DFT results

DFT (r2SCAN) run on Ca₃TlGe in Cmcm finished: energy of formation = -0.5 eV per atom
hybrid DFT (HSE06) run on HgHfO₃ in R-3c finished: calculated band gap = 2.8 eV
hybrid DFT (HSE06) run on BiIrSe in P2₁/c finished: calculated band gap = 0.0 eV
DFT (r2SCAN) run on Na2CdH4 in Pbam finished: volume = 13 Å³ per atom
hybrid DFT (HSE06) run on ThGeO₄ (thorium germanate) in I4₁/amd finished: calculated least direct gap = 6.02 eV, density = 7.13 g/cm³, energy above competing phases = -33 meV/atom [measured: density 7.16 g/cm³ (zircon (β), X-ray density)]
G0W0 with the Bethe-Salpeter equation (from r²SCAN) run on CsLuO₂ in R-3m finished: energy of the lowest direct exciton by G0W0 and the Bethe-Salpeter equation = 4.48 eV, calculated binding energy of the exciton that the optical gap counts = 0.37 eV
DFT (PBE) run on VGa₃ in I4/mmm finished: energy of formation = -0.2 eV per atom
DFT (r2SCAN) run on CsRh₃Pb₅ in P6/mmm finished: density = 9.14 g/cm³, energy above competing phases = 15 meV/atom, cohesive energy = 3.65 eV/atom, states at Fermi level = 0.66 per eV per atom
derived from the RPA on formation and cohesion (on PBEsol's orbitals) run on Li₃InGe₂ in I4₁/amd finished: formation energy per Li atom by the RPA = -0.48 eV
HSEsol run on KSn₂Br₅ in I4/mcm finished: energy of formation = -1.1 eV per atom
r²SCAN+U run on KCdCl₃ (potassium cadmium trichloride) in C2/c, ISPIN = 1 finished: density = 3.05 g/cm³ [measured: KCdCl3 (E24, Pnma): density 3.33 g/cm³]
hybrid DFT (HSE06) run on Na2C3O7 in C2 finished: volume = 12 Å³ per atom